Computed values

According to DFT-r2SCAN, the recoil ejection of O from the surface of clean Ru(10-10) surface after addition of 1.1 O/nm² (outermost surface O, 3-fold coordinated to Ru, kicked straight out along the normal, lateral cell area 0.92 nm², 0 K) has a pre-kick mean O-Ru bond length to the surface of 2.02 Å, a QTAIM charge of the kicked O atom prior to the kick of -0.84 e and an average net atomic charge (Bader) per Ru atom bonded to it before the recoil is applied of 0.22 e.